Calculations on tetragonal V₈Cr (#139) with HSEsol yield a computed band gap of 0.00 eV. Calculations on ZnInGaSe3Te (P1) (P1 order with 100% unlike pairs) with GW (G0W0@r2SCAN) yield a computed band gap of 2.17 eV.